Calculated properties

crystal & case & theory & shortest O–Ir bond length between adsorbate and surface [angstrom] & shortest C–Ir bond length between adsorbate and surface [angstrom] & maximum O–C bond distance in the adsorbate [angstrom] & internal O-H bond length of the adsorbate [angstrom] \\
\hline
COOH on the hfac-covered Ir(111) surface (1.9 hfac nm⁻²) & 1.61 nm² cell, hfac: hexafluoroacetylacetonate & rev-vdW-DF2 & 2.13 & 2.01 & 1.31 & 1.01 \\